compound, symmetry, case, method, remark, result, observed
CaZnPt3O8, R3m, -, DFT (PBEsol), -, harmonic mean of the directional hole effective masses 3.556 m_0, -
4H-SiC, P6_3mc, +1.5% isotropic strain within the (0001) plane, DFT (LDA), -, harmonic mean of the directional hole effective masses 0.513 m_0, "unstrained SiC (4H, P63mc): hole mass = 1 m_e (density-of-states)"
ordered NaTa0.5Nb0.5O3, R-3, -, mBJ, doubtful, harmonic mean of the directional hole effective masses 7.090 m_0, -
GaInO3, R3c, "biaxially strained by +3% in the (0001) plane, cell otherwise fixed", WC, -, harmonic mean of the directional hole effective masses 1.613 m_0; strain energy E_s 27.45 meV atom⁻¹; ⟨σ_∥⟩ (tension positive) 12.17 GPa, -
As3N5, Imm2, -1.2% isotropic strain within the (100) plane, DFT (r2SCAN), -, harmonic mean of the directional hole effective masses 1.406 m_0; strain energy E_s 2.249 meV atom⁻¹; ⟨σ_∥⟩ (tension positive) -2.261 GPa, -
ordered ZrNCl0.5Br0.5, Pmm2, -, optB88-vdW, doubtful, harmonic mean of the directional hole effective masses 0.718 m_0, -
Mo2WS5Se, P3m1, -, PBE+D3(BJ), -, harmonic mean of the directional hole effective masses 0.773 m_0, -
ordered Zr0.5Ti0.5O2, Pmmm, uniaxial strain ∥ [001]: -1%, DFT (r2SCAN), -, harmonic mean of the directional hole effective masses 2.125 m_0; strain energy E_s 1.573 meV atom⁻¹; σ_uniaxial (tensile > 0) -3.984 GPa, -
Sn3ZnO4, R3m, -, DFT (LDA), doubtful, harmonic mean of the directional hole effective masses 1.374 m_0, -
cubic KCdF3, Pm-3m, under 12 GPa, GLLB-SC, doubtful, harmonic mean of the directional hole effective masses 0.413 m_0, -
Na2Pd3Se4, Fddd, -, AM05, -, harmonic mean of the directional hole effective masses 0.948 m_0, -
ordered AlP0.8As0.2, R3m, -, DFT (r2SCAN), -, harmonic mean of the directional hole effective masses 0.391 m_0, -
CdZnSSe, P3m1, "+3% biaxial strain in the (11-20) plane, other dimensions held", DFT (PBE), -, harmonic mean of the directional hole effective masses 0.257 m_0; strain energy E_s 16.82 meV atom⁻¹; ⟨σ_∥⟩ (tension positive) 3.367 GPa, -
ordered Sn0.5Si0.5O2, P2_1/c, -2.4% isotropic strain within the (001) plane, DFT (r2SCAN), -, harmonic mean of the directional hole effective masses 1.409 m_0; strain energy E_s 17.41 meV atom⁻¹; ⟨σ_∥⟩ (tension positive) -11.88 GPa, -
CaZn3Te4, Amm2, -, PBEsol+D3, doubtful, harmonic mean of the directional hole effective masses 0.625 m_0, -
ilmenite-type MnNiO3, -, -1.6% isotropic strain within the (11-20) plane, PBE+U, doubtful, harmonic mean of the directional hole effective masses 1.374 m_0, -
Ga4Al3As6Sb, I-4m2, -, DFT (PBEsol), -, harmonic mean of the directional hole effective masses 0.135 m_0, -
Sc2AlBN4, Pm, -, MS2, -, harmonic mean of the directional hole effective masses 1.948 m_0, -
1T-HfSe2, -, +1% isotropic strain within the (0001) plane, PBE+D3(BJ), doubtful: the gap is so narrow that the bands may be inverted, harmonic mean of the directional hole effective masses 0.386 m_0, -
Y2CdS4 thiospinel, -, -, r2SCAN+D3(BJ), -, harmonic mean of the directional hole effective masses 0.567 m_0, -
ordered Si0.5Ge0.5, Cm, uniaxial strain ∥ [010]: -0.8%, GFN1-xTB (tight binding), doubtful: the gap is so narrow that the bands may be inverted, harmonic mean of the directional hole effective masses 0.176 m_0, -
ordered Mg0.5Hg0.5WO4, P2, -, DFT (PBEsol), -, harmonic mean of the directional hole effective masses 1.997 m_0, -
NaAgTa2O6, R3, -, PBE+U, doubtful, harmonic mean of the directional hole effective masses 2.007 m_0, -
Zn2SeTe, P3m1, -, DFT (PBEsol), -, harmonic mean of the directional hole effective masses 0.210 m_0; shear modulus (VRH average) 25.47 GPa; Hill Young's modulus E_H 66.48 GPa; elastic stiffness c11 92.64 GPa; elastic stiffness c12 42.16 GPa, -